DFT results

Task: estimate the r2SCAN meta-GGA result for monoclinic Hf3SbTa in C2/m.
Answer: ratio of absorption cross-section to particle volume for a small sphere suspended in water at wavelengths of 400 to 700 nm 12 μm²/μm³ and ratio of absorption cross-section to particle volume for a small sphere suspended in water at wavelengths of 700 to 1350 nm 3.8 μm²/μm³

Task: estimate the r2SCAN meta-GGA result for monoclinic AgMg4Pt in C2/m.
Answer: ratio of absorption cross-section to particle volume for a small sphere suspended in water at wavelengths of 400 to 700 nm 17 μm²/μm³ and ratio of absorption cross-section to particle volume for a small sphere suspended in water at wavelengths of 700 to 1350 nm 3.5 μm²/μm³